formula & system & theory & remark & result \\
\hline
4H-CSi & diffusion of the N$_{\mathrm{Si}}$-V$_{\mathrm{Si}}$ complex, path: the lowest for long-range travel within one plane, charge -2 & DD-r2SCAN & not checked against measurements & migration barrier 6.15 eV; migration volume (positive if pressure raises the barrier) 7.8 Å³ \\
amorphous multicomponent oxide with In, Ga and Zn cations in a mole ratio of 1:1:4 & O atom (bonded to 1 Ga and 3 Zn; 2.85 Å from the defect) at an O vacancy holding one H (charge -1; as H on metal; the missing O was bonded to 1 Ga and 2 Zn; nearest metals Zn at 1.6 Å, Zn at 1.7 Å, Zn at 2.1 Å, Zn at 2.2 Å and Zn at 3.3 Å) & r2SCAN & such values missed their lab check; a learned potential made the glass; it may ionize in a larger cell; metals trap two of the electrons, and in HSE06 such forms are almost never as stable as charge +1; includes a lasting rearrangement of the glass & quadrupole coupling C_Q of ¹⁷O 2.39 MHz; field-gradient asymmetry η 0.67 \\